Simulation summary

According to r2SCAN, AlB2-type scandium diboride has an ab-plane electron-phonon resistivity at 300 K of 8.381 μΩ·cm, a ρph(300 K) along c of 9.246 μΩ·cm, an electron-phonon coupling strength λ of 0.316 and a mean free path of electrons at 300 K of 13.55 nm. Experimentally, it has a resistivity of 55 μΩ cm (293 K, approximate, read from a figure) and a resistivity of 55 μΩ cm.